Computed values

intermetallic MoPd<sub>4</sub> in #166 / DFT (PBEsol) / lowest zone-center optical phonon frequency (negative if imaginary) 58.10 1/cm
Ge<sub>4</sub>S<sub>2</sub>SeTe in #8 / optB86b-vdW / hole effective mass m<sub>h</sub>* harmonically averaged over directions 0.367 mₑ
NaInSiF<sub>6</sub> in #149 / r2SCAN meta-GGA / mass per unit volume 3.200 g/cm3 / mean nearest-neighbour distance 1.883 Å / a-axis lattice constant 5.485 Å / c-axis lattice parameter 5.573 Å
GeSn<sub>2</sub>S<sub>5</sub>Se in #156 / rVV10 / formation enthalpy -0.4 eV atom⁻¹
intermetallic PtPd<sub>2</sub> in #63 / PET-OMat-S (machine-learned potential) / cell volume per atom 15 Å3/atom
K2HfCl2Br4 in C2/m / r2SCAN meta-GGA / cell volume per atom 32 Å3/atom
weberite Sr<sub>2</sub>Sb<sub>2</sub>O<sub>7</sub> / r2SCAN meta-GGA / formation enthalpy -2.3 eV atom⁻¹
Ag<sub>3</sub>NbS<sub>4</sub> (silver niobium sulfide) in #215 / rMGGAC / m<sub>e</sub>* 1.57 mₑ
KFe<sub>2</sub>IO<sub>6</sub> in #146 / HSE06 hybrid DFT / calculated E<sub>g</sub>^dir 3.708 eV / maximum local spin moment 4.046 μB
SnBi<sub>4</sub>S<sub>7</sub> (tin bismuth sulfide) in #164 / DFT-LDA (remark: doubtful: it includes the strain energy of another functional's geometry) / formation enthalpy -0.5 eV atom⁻¹
Cd<sub>4</sub>HgSeTe<sub>4</sub> in #160 / r2SCAN+rVV10 / cell volume per atom 33 Å3/atom
La<sub>2</sub>Ti<sub>2</sub>O<sub>7</sub> (lanthanum titanium oxide) in #12 / r2SCAN meta-GGA / lowest zone-center optical phonon frequency (negative if imaginary) 76.93 1/cm / average high-frequency dielectric constant 3.858 / orientationally averaged refractive index in the long-wavelength limit 1.964